RPBE on rescaled r2SCAN geometries run on Ni2Si in #62, O bound to the Ni vacancy, most favorable of the nonequivalent Ni sites, O surrounded by 2 Si and 2 Ni, counting the cost of creating the vacancy, O supplied by H2O with H2 evolution, Ni chemical potential from its elemental phase (remark: not checked against measurements) finished: E_sol (no ZPE) = 2.90 eV, energy of dissolution (r2SCAN ZPVE included) = 2.68 eV
PBEsol ΔSCF on r2SCAN+rVV10 geometries run on a-SiO2 functionalized with OH at 4.1 groups/nm², C atom (in a molecule with no bond to the surface; bonded to 3 H and C; C-C 1.52 Å; one of 2 alike) of intact adsorbed Zr(NEtMe)4, coverage = 0.69/nm2 (remark: its lab check passed, but had no case like this; one small patch, and a learned potential made the glass; the surface is metastable, as it has a lower form; at best metastable, as a reacted form is lower) finished: C 1s BE (vs. E_vac of the adsorbate-free surface, one-point calibration to experiment) = 290.09 eV
rev-vdW-DF2 run on hydroxylated α-Al2O3(0001), with 15.3 bridging OH per nm², band of the skeletal bend at C bonded to three C and Hf (mixed with the skeletal bend at CH bonded to two C and Hf; one mode per cell) at the reacting site after the step O-H* + Hf(MeCp)2Me(OMe) → O-Hf(MeCp)2(OMe)* + CH4, 1.4 nm² cell (remark: such values missed their lab check in r2SCAN+rVV10; the product may have lower forms) finished: harmonic vibrational frequency = 605 1/cm
RPBE at r2SCAN's lattice run on m-O2Zr, pair made of oxygen-site nitrogen and zirconium-site germanium, charge state -1, 4-fold coordinated O site, C1 symmetry finished: N-Ge bond distance at the defect site = 1.918 angstrom
PBEsol run on Mo self-diffusion along the coincidence interface of Mo(110) with TiN(001), surface cell ratio 12:10, misorientation 26.2°, ε1 = -1.9% and ε2 = -4.1% in TiN (remark: the same calculation in r2SCAN missed its lab check; an idealized interface) finished: Mo monovacancy formation energy = 1.68 eV, SIA formation energy of Mo = 1.14 eV
HSE06 + Boltzmann transport with a constant mean free path run on monoclinic Bi2Rh, relaxed using the r2SCAN functional, b the shortest axis and c the longest (remark: not checked against measurements) finished: orbital magnetoresistance with the field perpendicular to the current (three-axis average, field × mean free path = 100 T nm) = 2.6 %, orbital magnetoresistance with the field perpendicular to the current (three-axis average, field × mean free path = 1000 T nm) = 130 %, longitudinal orbital magnetoresistance Δρ/ρ at Bℓ = 100 T nm, averaged over three axes = 0.83 %, longitudinal orbital magnetoresistance Δρ/ρ at Bℓ = 1000 T nm, averaged over three axes = 16 %
rev-vdW-DF2 run on solid In2(tmeda)(Me)6, hypothetical P21/c molecular crystal with 2 formula units in the primitive cell, packing taken from the Ga analog (remark: this method missed its lab check on differences between like compounds; melting and decomposition are ignored; this method overstates metal-organics' vapor pressures, on average over tenfold; the real compound may be bridged, and far less volatile; a very soft mode may overstate the entropy and pressure; this functional's sublimation energies depend on the pseudopotentials) finished: log10(p_vap/Pa) at 25 °C = -1.0, log10(p_vap/Pa) at 75 °C = 1.8, log10(p_vap/Pa) at 125 °C = 4.0, temperature for a sublimation pressure of 1 Torr = 354 K
RPBE ΔSCF on r2SCAN+rVV10 geometries run on clean CoSi2(111) with the surface stacking sequence Si/Co/Si, Mo atom (bonded to 2 O and 2 Cl, and to 3 Co and 2 Si of the surface) of intact adsorbed MoO2Cl2, coverage = 0.91/nm2 (remark: not checked against measurements; partly dissociated, with a bond stretched by over 18%; less sure for a transition metal in a compound) finished: EB(Mo 3d5/2) + Φ(adsorbate-free surface) − EB(Mo 3d5/2, Mo bonded to 2 O and 2 Cl in MoO2Cl2 gas) = -5.61 eV
r2SCAN run on polar Pca2₁ HfO2 with cation-site fractions of 6.25% La and 6.25% Ta, Hf28La2Ta2O64 SQS (one configuration), (001) film, in-plane strain 0% biaxial, single domain, long axis labelled 1, polarization axis labelled 3 with its sense taken from the fluorite parent (remark: not checked against measurements) finished: C11 = 342 GPa, C22 = 397 GPa, C33 = 385 GPa, C23 = 133 GPa, C13 = 103 GPa, C12 = 135 GPa
rev-vdW-DF2 with HSE06 band edges run on anatase (O2Ti), titanium-site tantalum, μi = μi(pure element) for every species (remark: not checked against measurements) finished: midgap formation energy = -0.79 eV, favored charge state for the Fermi level at the gap center = 1 e
rev-vdW-DF2 run on single O_Al defect 4.7 Å beneath the Al-terminated (001) surface of θ-CuAl2, O does not stay on-site when relaxed (remark: this method missed its lab check on pure metals) finished: substitution energy of O for Al (O referenced to gas-phase H2O minus H2, Al to solid Al) = -0.60 eV
transition-state theory on rev-vdW-DF2//r2SCAN+rVV10 run on clean (0001) surface of ruthenium, reaction [C4H9S]* + Ru(EtCp)(NC4H4) → EtCp* + [C4H9S]Ru(NC4H4) (Ru(EtCp)(NC4H4) = (ethylcyclopentadienyl)(pyrrolyl)ruthenium) at a full inhibitor layer of butanethiol (bound by BuSH → C4H9S* + ½ H2; 5.7 per nm²), A = 1.57 nm², P = 10 Pa (remark: not checked against measurements; a structure isn't fully relaxed; an inhibitor lifts off the surface, over an unknown barrier; from a constrained structure, not a true saddle; its electronic state is in doubt; the final products' energy is unknown; with estimated vibrations) finished: log10 of the site-normalised net rate (s⁻¹) at 150 °C, parallel reactions not considered = -69.4, log10 of the site-normalised net rate (s⁻¹) at 250 °C, parallel reactions not considered = -56.4, log10 of the site-normalised net rate (s⁻¹) at 350 °C, parallel reactions not considered = -47.5
harmonic transition-state theory on rev-vdW-DF2 run on CHCHCHCHCCHC* dissociation into CHCHCCHC* and C2H2* on Rh(111) (remark: this method missed its lab check on barriers) finished: log10 of the rate constant of the forward reaction in s⁻¹ at 200 °C = 1.3, log10 of the rate constant of the forward reaction in s⁻¹ at 300 °C = 3.4, log10 of the rate constant of the forward reaction in s⁻¹ at 400 °C = 4.9, base-10 logarithm of the per-site reverse rate constant in s⁻¹ at 300 °C and unit coverages = 5.0
rev-vdW-DF2 run on atomic S adsorbed on bare Co(0001), coverage 1.19 per nm² finished: shortest bond from adsorbate S to surface Co = 2.18 angstrom
ωB97M-V//PBE0-D3(BJ) run on gas-phase reaction Se(vinyl)2 → SeH(vinyl) + C2H2 (remark: not checked against measurements) finished: ΔH(298 K) of reaction = 145.2 kJ mol⁻¹, reaction free energy at 298 K and 1 bar = 103 kJ mol⁻¹, reaction free energy at 500 K and 1 bar = 73 kJ mol⁻¹, reaction free energy at 700 K and 1 bar = 43 kJ mol⁻¹
r2SCAN+rVV10 run on β-Si3N4(0001) with 6.0 OH and 6.0 NH per nm², after replacing 4.0 OH per nm² by F, reaction OH(surface) + 1/2 F2(g) → F(surface) + 1/2 O2(g) + 1/2 H2(g), 1.50 nm² cell (remark: not checked against measurements; the starting surface has a lower form) finished: average ΔE of reaction over the coverage range from zero to the present coverage = -0.72 eV
r2SCAN + T-matrix and Boltzmann transport run on beta-CSi, carbon-site niobium, q = +1, Nb relaxed off-site, no electron–phonon scattering (remark: this method missed its lab check on dopants that give free carriers; the defect's scattering is probably a little low; may not be converged in the phonon mesh) finished: concentration of defects at which the phonon thermal conductivity at 300 K falls by 10% = 1.3e+18 cm^-3, concentration of defects at which the phonon thermal conductivity at 300 K falls by 50% = 3.1e+19 cm^-3
r2SCAN+rVV10 run on polar orthorhombic (Pca21) HfO2, epitaxial constraint: polar phase (111), biaxial strain 0%, orientation chosen by lowest energy for this phase finished: mean Bader net atomic charge on hafnium = 2.73 e, mean Bader net atomic charge on oxygen = -1.37 e
r2SCAN run on two-H O-vacancy complex in a-InGaZnO4 cooled at 3×10¹² K s⁻¹ (remark: a learned potential made the glass; not checked against measurements; the RPA puts such levels lower in energy) finished: SD of the (+2/0) CTL over sites = 0.17 eV, transition energy E(+2/0), standard deviation over sites, after any downhill jump in each charge state = 0.20 eV
transition-state theory on optB88-vdW//r2SCAN+rVV10 run on clean (110) surface of tungsten, reaction HfCl4 → HfCl3* + Cl* at a full inhibitor layer of butyltrihydroxysilane (bound by Si(nBu)(OH)3 → SiC4H11O3* + ½ H2; 5.4 per nm²), A = 1.48 nm², P = 10 Pa (remark: not checked against measurements; from a constrained structure, not a true saddle; the final products' energy is unknown; the inhibitors move aside, over an unknown barrier; the top may be a constrained point on the way into the layer; with estimated vibrations) finished: log10 of the site-normalised net rate (s⁻¹) at 150 °C, parallel reactions not considered = -37.1, log10 of the site-normalised net rate (s⁻¹) at 250 °C, parallel reactions not considered = -30.2, log10 of the site-normalised net rate (s⁻¹) at 350 °C, parallel reactions not considered = -25.6
PBEsol run on LiLuSn in #186, at the r2SCAN equilibrium geometry finished: Fermi velocity averaged over the Fermi surface = 4.38 ×10⁵ m/s
PBE0-D3(BJ)//ωB97X-D3(BJ) run on the gas-phase dissociative electron attachment e⁻ + AlF2(NH2) → AlF(NH2) + F⁻ (remark: not checked against measurements) finished: thermodynamic energy threshold E_thr at 0 K = 3.29 eV
r2SCAN-D4/SMD//B3LYP-D4 run on HF2⁻ attack on a Si(OSiH3)2(OH)-OSiH3 cluster representing SiO2 with Si–O bond rupture in aqueous medium, explicit solvation by 3 further H2O, 1 mol dm⁻³ etchant, by an associative mechanism (remark: this method missed its lab check) finished: Gibbs free energy of the product complex relative to the separated reactants at 25 °C = 16.1 kJ mol⁻¹
r2SCAN run on V_O filled by one H in amorphous Ga-Zn-O, Ga:Zn = 1:5, charge state q = 0, H with one Ga neighbor at 1.60 Å, Zn neighbors at 2.14 and 2.25 Å and the closest O 2.59 Å away (remark: a learned potential made the glass) finished: Bader charge of the hydrogen atom = -0.44 e
harmonic transition-state theory on rev-vdW-DF2 run on reaction Mo(CH2CHCH2)Cp(CO)2* + O* → Mo(CH2CCH2)Cp(CO)2* + OH* on Mo(111) (remark: this method missed its lab check on barriers) finished: common logarithm of the rate constant of the forward reaction in s⁻¹ per site, at 200 °C and unit coverages = 3.2, common logarithm of the rate constant of the forward reaction in s⁻¹ per site, at 300 °C and unit coverages = 4.9, common logarithm of the rate constant of the forward reaction in s⁻¹ per site, at 400 °C and unit coverages = 6.2, base-10 logarithm of the per-site reverse rate constant in s⁻¹ at 300 °C and unit coverages = -2.9
rev-vdW-DF2 run on adsorbed CH3C(CH)CH2 on Al/Ir-terminated IrAl(110) finished: net adsorbate charge (Bader partitioning of the electron density) = -0.63 e, adsorption-induced work function shift Δφ for a surface area of 1.02 nm² per adsorbate = -0.59 eV, highest harmonic wavenumber of the adsorbate = 3020 1/cm
PBEsol run on fcc Cu, diffusion of copper-site indium via copper vacancies, path: the lowest for long-range travel (remark: this method missed its lab check) finished: activation volume for migration (positive when the barrier increases with pressure) = 1.7 Å^3, biaxial strain sensitivity of the activation energy for migration, (111) plane, tension positive, signed minimum over orientations = -29 meV/%, dE_m/dε for in-plane biaxial strain, (111) plane (ε > 0 in tension, max. over orientations) = -17 meV/%, (∂Em/∂ε)_min over orientations, uniaxial stress along [100], tension positive = -64 meV/%, largest (most positive) strain coefficient of the migration energy among orientations, under uniaxial tension along [100] = 37 meV/%
LAK on r2SCAN geometries run on non-crystalline In–Ga–Zn oxide with [In]:[Ga]:[Zn] = 2:2:1, Zn atom (bonded to 4 O; 3.14 Å from the defect) at interstitial H (charge -1; as a hydroxyl; nearest metals In at 2.6 Å, In at 2.6 Å, In at 2.8 Å, Zn at 3.1 Å and In at 3.2 Å) (remark: such values missed their lab check; a learned potential made the glass; metals trap two of the electrons, and in HSE06 such forms are almost never as stable as charge +1; includes a lasting rearrangement of the glass) finished: ⁶⁷Zn quadrupolar coupling constant C_Q = -29.8 MHz
HSE06-D3(BJ)//r2SCAN+rVV10 run on F-covered bixbyite Y2O3(111) with 3.1 F atoms per nm², reaction Y* + 3 F* + 2 Sn(acac)2(g) → Y vacancy + YF(acac)2(g) + 2 SnF(acac)(g) at a top Y atom (originally bonded to 3 O and 3 F), in-plane supercell area: 1.94 nm2 (remark: r2SCAN+rVV10 missed its lab check on which materials etch) finished: overall reaction energy per removed atom = 6.82 eV
PBE0-D3(BJ)/SMD//B3LYP-D4 run on aqueous process that converts HF + Al(OH)2(OAlF2(H2O))(H2O) to AlF3(H2O) + Al(OH)3(H2O), purely implicit solvation in pure water, undissociated molecules at 1 M (remark: checked against only a few measurements; the continuum hydrates HF too weakly) finished: ΔrG(25 °C) = -9.5 kJ mol⁻¹
PBEsol (partly with r2SCAN force constants) + T-matrix and Boltzmann transport run on diamond (C), substitutional oxygen impurity, defect charge -1, spin moment 1 μB, 1×10²⁰ defects per cm³, phonon-electron scattering not included (remark: the same calculation in r2SCAN missed its lab check on dopants that give free carriers; leaves out scattering by the defect's spin or reorientation; rough, as its spin state depends on the k-points) finished: κL (300 K, boundary MFP 20 nm) = 63.0 W m-1 K-1, κL (300 K, boundary MFP 100 nm) = 162 W m-1 K-1, κL (300 K, boundary MFP 1000 nm) = 311 W m-1 K-1
r2SCAN run on TiN in Fm-3m, in compression along [100], other stresses relaxed finished: true stress in compression at 12% strain = 135.6 GPa